Calculated properties

| Formula | Space group | System | Functional | Remark | Result | expt. |
|---|---|---|---|---|---|---|
| tetragonal cesium thorium nickel phosphide Cs$_{2}$ThNi$_{6}$P$_{6}$ | I4/mmm, #139 | - | r²SCAN | - | ρ 6.01 g/cc; energy relative to competing phases 65 meV atom⁻¹; cohesive energy (E$_{coh}$) 4.42 eV atom⁻¹; density of states at the Fermi level 0.50 per eV per atom | - |
| LiNdO2 | P21/c | - | r²SCAN | - | phononic thermal conductivity κ$_{ph}$ parallel to the crystallographic a axis at 300 K from the BTE at the r2SCAN level 3.35 W/(m K); BTE-calculated b-direction phonon thermal conductivity κ$_{ph}$ at 300 K in r2SCAN 2.46 W/(m K); lattice thermal conductivity κ$_{L}$ in the c direction at 300 K from the phonon BTE with the r2SCAN functional 2.68 W/(m K); r2SCAN BTE mean free path Λ$_{50}$ at 50% thermal conductivity accumulation at 300 K 25.6 nm; isotopically pure average lattice thermal conductivity at 300 K (r2SCAN, BTE) 2.87 W/(m K); four-phonon (4ph) share of scattering among the phonons responsible for heat transport at 300 K from the Peierls–Boltzmann equation in r2SCAN 13.0 % | - |
| hexagonal thallium bismuth selenide TlBiSe$_{2}$ | P6$_{3}$/mmc, #194 | - | r2SCAN+rVV10 | - | shear modulus of elasticity 20 GPa; Young's modulus 52 GPa | - |
| LiNbO3-type MgTiO$_{3}$ | R3c, #161 | - | r²SCAN | - | formation energy -3.22 eV atom⁻¹ | MgTiO3 (R-3): formation enthalpy = -1573.6 kJ/mol |
| RbIn5Te8 | I-4m2 | - | r2SCAN+rVV10 | - | average volume per atom 37.8 Å3/atom | - |
| Mn3BeSi4 | P4/mmm | - | PBEsol with the coupling to phonons | - | γ 11.71 mJ/(mol K²) | - |
| rhombohedral BaTiO$_{3}$ | - | - | r2SCAN+rVV10 | - | shear modulus of elasticity 55 GPa; Young's modulus 143 GPa | BaTiO3 (P4mm): Young's modulus = 110 GPa (298 K, poled ceramic); BaTiO3 (tetragonal, P4mm): shear modulus = 67 GPa (polycrystal, 293 K, isotropic average from single-crystal data) |
| monoclinic Ca$_{2}$MgBi$_{2}$ intermetallic | Pm, #6 | temperature: 300 | r2SCAN+rVV10 | - | four-phonon (4ph) share of scattering among the phonons responsible for heat transport at 300 K from the Peierls–Boltzmann equation in r2SCAN 9.3 %; r2SCAN BTE mean free path Λ$_{50}$ at 50% thermal conductivity accumulation at 300 K 26.8 nm | - |
| KZnAs | P63/mmc | - | HSE06 | - | calculated bandgap 1.08 eV | - |
| spinel Zr$_{3}$N$_{4}$ | - | carriers: electrons, per-atom: 0.1 | r²SCAN | - | r2SCAN-calculated critical temperature for superconductivity at an electron doping level of 0.1 per atom 13.4 K; anisotropic T$_{c}$ at a doping of 0.1 electrons per atom (r2SCAN) 22.2 K; EPC constant λ at an n-type doping level of 0.1 electrons/atom (r2SCAN) 0.68; α²F-weighted log-average phonon energy from r2SCAN with 0.1 excess electrons per atom 38.8 meV | - |
| cubic nickel oxide NiO$_{2}$ (311) | Fd$\bar{3}$m, #227 | no spin | r²SCAN | - | valence band maximum below the vacuum level 6.74 eV | - |
| orthorhombic strontium cadmium antimonide Sr$_{2}$CdSb$_{2}$ | Cmc2$_{1}$, #36 | temperature: 300 | derived from AMSET without the carriers' screening of phonons (r2SCAN's bands fitted to HSE06's, with spin-orbit coupling), and from the phonons' Boltzmann equation (r2SCAN+rVV10) | - | figure of merit zT at 600 K and optimal hole doping, with κ$_{l}$ scaled from its 300 K value 0.58 | - |
| Hf2CPo | P63/mmc | (0001) surface | GGA-PBEsol | - | surface energy per unit area 0.68 J/m^2 | - |
| orthorhombic GaSeCl | Pnnm, #58 | - | r²SCAN | - | ρ 3.84 g/cc; energy relative to competing phases -42 meV atom⁻¹; cohesive energy (E$_{coh}$) 3.24 eV atom⁻¹ | GaSeCl (phase not stated): density = 3.54 g/cm³ |
| monoclinic K$_{2}$ZrSb$_{2}$Se$_{6}$ | C2/m, #12 | - | r2SCAN+rVV10 | - | formation energy -1.02 eV atom⁻¹ | - |
| tetragonal scandium zirconium nitride Sc$_{4}$ZrN$_{5}$ | I4/m, #87 | - | r²SCAN | - | formation energy -2.17 eV atom⁻¹ | - |
| trigonal Fe$_{7}$GaAl$_{4}$ intermetallic | P$\bar{3}$m1, #164 | - | GGA-PBEsol | - | average transport spin polarization P (phonon scattering only) 76 %; maximum spin polarization of the phonon-limited current over all directions 83 %; abs(mean current spin polarization), e–ph scattering only 76 %; phonon-limited resistivity along the most conductive direction at 300 K 19.11 μΩ-cm | - |
| Cr2MoO6 | P42/mnm | - | r2SCAN+U | - | average volume per atom 10.3 Å3/atom | - |
| Hf3Si2 | P4/mbm | - | r²SCAN | - | shear modulus of elasticity 105 GPa; Young's modulus 255 GPa | - |
| rhombohedral terbium scandium selenide Tb$_{4}$Sc$_{3}$Se$_{7}$ | R$\bar{3}$m, #166 | - | isotropic Eliashberg theory in r2SCAN | - | superconducting T$_{c}$ within the isotropic approximation to Eliashberg theory 6.6 K | - |
| cubic actinium arsenide Ac$_{4}$As$_{3}$ (100) | Pm$\bar{3}$m, #221 | - | r2SCAN+rVV10 | - | surface energy per unit area 0.69 J/m^2 | - |
| triclinic Pb$_{7}$Sb$_{2}$F$_{20}$ | P$\bar{1}$, #2 | - | r2SCAN+rVV10 | - | bulk elastic modulus 44 GPa | - |
| rhombohedral MoAs$_{2}$Te$_{2}$ | R$\bar{3}$m, #166 | - | r2SCAN+rVV10 | - | average volume per atom 25.7 Å3/atom | - |
| rhombohedral Ca$_{3}$NdTbTe$_{2}$Se$_{3}$ | R3m, #160 | - | r2SCAN+rVV10 | - | minimum ħω_p over polarizations 0.65 eV; intermediate principal plasma energy normalized to the largest 1; solar absorptance of a flat surface 66 %; visible light transmittance of a film 10 nm thick 72 %; plasmonic quality factor −ε$_{1}$/ε$_{2}$ at 633 nm 0.00; optical reflectance for 633 nm light 18 % | - |
| trigonal magnesium zinc oxide MgZn$_{2}$O$_{3}$ | P3m1, #156 | - | r²SCAN | - | bulk elastic modulus 141 GPa | - |
| trigonal terbium aluminum germanide TbAl$_{2}$Ge$_{2}$ (0001) | P$\bar{3}$m1, #164 | - | r²SCAN | - | surface energy per unit area 0.82 J/m^2 | - |
| trigonal SrSiTeO$_{6}$ (10$\bar{1}$1) | P312, #149 | - | r²SCAN | may be polar | surface energy per unit area 1.09 J/m^2 | - |
| tellurobismuthite (Bi$_{2}$Te$_{3}$) | - | temperature: 600, bands: hse06, carriers: holes, doping: 19 | AMSET without the carriers' screening of phonons (r2SCAN's bands fitted to HSE06's, with spin-orbit coupling) | - | polar optical phonon (POP) fraction of intrinsic hole scattering at 600 K 80 %; intrinsic hole–polar-phonon scattering rate at 600 K 104.2 per ps; electrical conductivity σ computed with AMSET for 10¹⁹ cm⁻³ hole doping at 600 K 244 S/cm; p-type Seebeck coefficient S (10¹⁹ cm⁻³, 600 K, AMSET) 24 μV/K | - |
| tetragonal Li$_{2}$Pd$_{5}$In$_{2}$ intermetallic | P4/mmm, #123 | - | r²SCAN | - | bulk elastic modulus 110 GPa | - |
| CuAl2-type CrSb2 | I4/mcm | no spin | r²SCAN | - | ρ 8.54 g/cc; cohesive energy (E$_{coh}$) 2.48 eV atom⁻¹; density of states at the Fermi level 1.007 per eV per atom | CrSb2 (loellingite, Pnnm): density = 7.25 g/cm³ (80 K) |
| orthorhombic titanium oxide TiO$_{2}$ | Pbcn, #60 | - | HSE06 | - | formation energy -3.17 eV atom⁻¹ | TiO2 (rutile, P42/mnm): formation enthalpy = -945 kJ/mol, or -3.26 eV/atom (298.15 K) |
| rhombohedral magnesium nickel oxide MgNi$_{3}$O$_{7}$ | R$\bar{3}$, #148 | temperature: 300 | r2SCAN+U | - | largest principal value of the r2SCAN+U BTE lattice thermal conductivity tensor at 300 K 47.41 W/(m K); r2SCAN+U BTE mean phonon thermal conductivity at 300 K neglecting phonon-isotope scattering 34.44 W/(m K); four-phonon scattering fraction for heat-carrying modes at 300 K from the Boltzmann transport equation with r2SCAN+U 3.0 %; thermal-conductivity-weighted median phonon mean free path Λ$_{50}$ at 300 K (Boltzmann transport, r2SCAN with Hubbard U) 162.3 nm; lattice thermal conductivity along the a axis at 300 K from the Boltzmann transport equation with r2SCAN+U 47.41 W/(m K); r2SCAN+U phonon thermal conductivity in the b direction at 300 K from the Boltzmann transport equation 47.41 W/(m K) | - |